crystal & case & method & electron affinity [eV] \\
\hline
PbAt$_{2}$ & freestanding sheet, 2L, θ = 180°, At atop At & r2SCAN+rVV10 & 3.78 \\
Sb$_{2}$S$_{2}$Te & freestanding sheet, parallel bilayer, S-on-S stacking & HSE06+D3 & 4.71 \\